According to rVV10, carbon at the nitrogen position (C(N)) in SbN2F5 [Immm] (1 in every 8 substituted) (remark: doubtful: two programs disagree under rVV10) has a maximum site-projected spin moment of 0.252 Bohr magnetons. According to rSCAN, Sb substituting for Si in BaIr4Si4 [I4/m] (1 in 12) (remark: doubtful: it includes the strain energy of another functional's geometry) has a substitutional energy of 2.11 eV. At the HSE level, Ag7In6 [R-3m] (remark: doubtful: it includes the strain energy of another functional's geometry) shows a formation energy per atom of -0.03 eV atom⁻¹. At the vdW-DF2 level, Co substituting for Ir in LaIrAl2 [R3m] (1 in 16) shows a density of states N(E) averaged over approximately EF ± 0.4 eV of 0.681 states/eV per atom. At the HSE level, δ′-dititanium nitride shows a density of states N(E) averaged over approximately EF ± 0.2 eV of 0.288 states/eV per atom. At the GGA-PBEsol level, the (100) surface of SnAs [I4mm] (4.0 Å film) shows a work function Φ of 4.73 eV. According to SevenNet-l3i5 (machine-learned potential), BaAg2VSeS3 [P1] has a bulk elastic modulus of 25 GPa. At the GGA-PBEsol level, BaRuPtO6 [P312] shows a magnetization M of 0.22 μ_B/atom. According to r²SCAN, Sr2Au4Ge3As [P-4m2] has a lattice constant a of 4.517 Å and a unit-cell parameter c of 10.65 Å. At the optB88-vdW level, LaIrSiP [P4/nmm] shows a density of states N(E) averaged over approximately EF ± 0.4 eV of 0.349 states/eV per atom. At the HSE level, a slab cut parallel to the (001) plane of NaSbS2 (sodium antimony disulfide) (film thickness ~11 Å) shows an electron affinity of 4.01 eV. According to HSE, the (110) surface of La3Pt4Ge2 [C2/m] (8.0 Å film) (remark: doubtful: it includes the strain energy of another functional's geometry) has a surface energy of 1.22 J m⁻². At the GGA-PBEsol level, In4GaTe3Se2 [R3m] shows a single-crystal elastic constant C44 of 21.20 GPa, a νH of 0.337, a longitudinal acoustic velocity (polycrystalline average) of 3.340 km/s, a transverse acoustic velocity vT in polycrystalline form of 1.655 km/s and a Debye temperature derived from elastic moduli of 185.7 K. At the GGA-PBEsol level, Li4Ge2S5O [Cm] shows a formation energy per atom of -1.00 eV atom⁻¹. At the GGA-PBEsol level, the (010) surface of Pb3Sn2Se5 [Immm] (9.1 Å film) shows an E_vac − E_VBM of 4.28 eV. According to DFT-LDA, Ti3MoPt [Cmcm] (remark: doubtful: it includes the strain energy of another functional's geometry) has a formation energy per atom of -0.56 eV atom⁻¹.